Task: estimate the GGA-PBE result for InAl₂PAs₂ (Imm2).
Answer: lowest optical phonon frequency at Γ (imaginary shown as negative) 76.55 cm^-1

Q: What does GGA-PBE give for a 2D form of MoSTe (+1% in-plane biaxial strain)?
A: The lowest optical phonon frequency at Γ (imaginary shown as negative) is 156.9 cm^-1.

Q: What does r²SCAN give for NbFeSb (F-43m)?
A: The lowest optical phonon frequency at Γ (imaginary shown as negative) is 208.4 cm^-1.

Q: What does PET-OMat-S+D3(BJ) (machine-learned potential) give for TiSiC2 (R3m) (-1.5% biaxial strain in the (0001) plane)?
A: The lowest optical phonon frequency at Γ (imaginary shown as negative) is 146.1 cm^-1.